Simulation summary

According to LAK on r2SCAN geometries, a Zn atom (bonded to 4 O; 2.88 Å from the defect) at an O vacancy holding one H (charge +1; as H on metal; the missing O was bonded to 1 Ga and 2 Zn; nearest metals Ga at 1.7 Å, Zn at 2.0 Å, Zn at 2.2 Å, Zn at 2.9 Å and Zn at 3.8 Å) in amorphous Ga-Zn-O with Ga:Zn = 1:1 (remark: such values missed their lab check; a learned potential made the glass) has a nuclear quadrupole coupling constant C_Q of ⁶⁷Zn of 28.6 MHz. At the LAK on r2SCAN geometries level, a Zn atom (bonded to 4 O; to 5 O without the defect; 3.64 Å from the defect) at interstitial H (charge +1; as a hydroxyl; nearest metals Zn at 2.2 Å, Ga at 2.5 Å, Zn at 2.5 Å, Zn at 2.9 Å and Ga at 3.0 Å) in amorphous Ga-Zn-O with Ga:Zn = 1:2 (remark: such values missed their lab check; a learned potential made the glass) shows a nuclear quadrupole coupling constant C_Q of ⁶⁷Zn of -21.4 MHz. According to r²SCAN, a Zn atom (bonded to 4 O; 3.46 Å from the defect) at an O vacancy holding two H (charge 0; as two H on metals; the missing O was bonded to 4 In; nearest metals In at 2.1 Å, In at 2.3 Å, In at 2.4 Å, In at 2.8 Å and Zn at 3.7 Å) in amorphous In-Zn-O with In:Zn = 2:1 (remark: such values missed their lab check; a learned potential made the glass) has a nuclear quadrupole coupling constant C_Q of ⁶⁷Zn of 19.2 MHz and an electric field gradient asymmetry parameter of 0.41. At the HSE06 on r2SCAN geometries level, a Zn atom (neighbours O at 1.96, 1.96, 2.07 and 2.08 Å; nearest metal Ga at 2.92 Å; 3.93 Å from the defect) at an O vacancy (charge +2; the missing O was bonded to 3 Ga; nearest metals Ga at 1.5 Å, Ga at 2.0 Å, Ga at 2.8 Å, Ga at 3.0 Å and Ga at 3.4 Å) in amorphous Ga-Zn-O with Ga:Zn = 5:1 (remark: such values missed their lab check; a learned potential made the glass) shows a nuclear quadrupole coupling constant C_Q of ⁶⁷Zn of 18.1 MHz and an electric field gradient asymmetry parameter of 0.28. According to HSE06 on r2SCAN geometries, a Zn atom (bonded to 4 O and 1 H; to 4 O without the defect; 1.97 Å from the defect) at an O vacancy holding one H (charge +1; as H on metal; the missing O was bonded to 2 Ga and 1 Zn; nearest metals Ga at 1.8 Å, Zn at 2.0 Å, Ga at 2.8 Å, Zn at 3.3 Å and Ga at 3.5 Å) in amorphous In-Ga-Zn oxide (In:Ga:Zn = 1:3:2) (remark: such values missed their lab check; a learned potential made the glass; includes a lasting rearrangement of the glass; the sign means little, as η is near 1) has a nuclear quadrupole coupling constant C_Q of ⁶⁷Zn of -27.4 MHz. At the HSE06 on r2SCAN geometries level, a Zn atom (bonded to 5 O at 2.00 to 2.10 Å) in amorphous In-Zn oxide (In:Zn = 1:5) (defect-free, quenched sample 5) (remark: such values missed their lab check; a learned potential made the glass) shows a nuclear quadrupole coupling constant C_Q of ⁶⁷Zn of 7.0 MHz. According to r²SCAN, a Zn atom (bonded to 4 O; 3.25 Å from the defect) at an O vacancy (charge 0; the missing O was bonded to 4 Zn; nearest metals Zn at 1.5 Å, Zn at 1.8 Å, Zn at 1.9 Å, Zn at 2.5 Å and Zn at 3.3 Å) in amorphous Ga-Zn-O with Ga:Zn = 1:5 (remark: such values missed their lab check; a learned potential made the glass) has a nuclear quadrupole coupling constant C_Q of ⁶⁷Zn of 28.4 MHz and an electric field gradient asymmetry parameter of 0.73. According to HSE06 on r2SCAN geometries, a Zn atom (bonded to 4 O; 3.28 Å from the defect) at interstitial H (charge +1; as a hydroxyl; nearest metals Zn at 2.3 Å, Zn at 2.5 Å, In at 2.7 Å, In at 2.7 Å and In at 2.7 Å) in amorphous In-Zn-O with In:Zn = 1:2 (remark: such values missed their lab check; a learned potential made the glass) has a nuclear quadrupole coupling constant C_Q of ⁶⁷Zn of 18.0 MHz. At the HSE06 on r2SCAN geometries level, a Zn atom (bonded to 4 O; 3.32 Å from the defect) at an O vacancy with one H 2.7 Å away (charge -1; as H on metal; the missing O was bonded to 1 Ga and 2 Zn; the metals nearest to the vacant site are Ga at 1.4 Å, Zn at 1.8 Å, Ga at 2.9 Å, Zn at 3.4 Å and Ga at 3.7 Å) in reduced-density amorphous InGaZnO4 (ρ = 5.53 g cm⁻³) (remark: such values missed their lab check; a learned potential made the glass; metals trap two of the electrons, and in HSE06 such forms are almost never as stable as charge +1; the sign means little, as η is near 1) shows a nuclear quadrupole coupling constant C_Q of ⁶⁷Zn of 15.7 MHz. At the HSE06 on r2SCAN geometries level, a Zn atom (bonded to 4 O; 3.48 Å from the defect) at an O vacancy with one H 2.2 Å away (charge -1; as H on metal; the missing O was bonded to 2 In and 1 Zn; the metals nearest to the vacant site are In at 1.6 Å, In at 1.8 Å, Zn at 2.3 Å, In at 3.2 Å and In at 3.3 Å) in amorphous In-Zn-O with In:Zn = 1:1 (remark: such values missed their lab check; a learned potential made the glass; the structure isn't a minimum in HSE06; it may ionize in a larger cell; metals trap two of the electrons, and in HSE06 such forms are almost never as stable as charge +1) shows a nuclear quadrupole coupling constant C_Q of ⁶⁷Zn of -24.1 MHz. According to LAK on r2SCAN geometries, a Zn atom (bonded to 4 O; 3.27 Å from the defect) at an O vacancy (charge +2; the missing O was bonded to 2 Ga and 1 Zn; nearest metals Zn at 1.9 Å, Ga at 1.9 Å, Ga at 3.0 Å, Zn at 3.3 Å and Ga at 3.5 Å) in amorphous Ga-Zn-O with Ga:Zn = 2:1 (remark: such values missed their lab check; a learned potential made the glass) has a nuclear quadrupole coupling constant C_Q of ⁶⁷Zn of 26.2 MHz. At the r²SCAN level, a Zn atom (bonded to 4 O at 1.90 to 2.05 Å) in amorphous mixed oxide of indium, gallium and zinc in the atomic proportions 2:1:3 (sample 7, generated by quenching, no defect introduced) (remark: such values missed their lab check; a learned potential made the glass) shows a nuclear quadrupole coupling constant C_Q of ⁶⁷Zn of -18.7 MHz and an electric field gradient asymmetry parameter of 0.55.